Simulation summary

According to rev-vdW-DF2, adsorbed CN on Ru(0001) with preadsorbed N at 5.9 atoms/nm² (supercell area of 1.02 nm²) has a shortest C-Ru distance (adsorbate C, surface Ru) of 1.98 Å, a shortest N-Ru distance (adsorbate N, surface Ru) of 2.28 Å and a C-N bond length of the adsorbed species of 1.23 Å.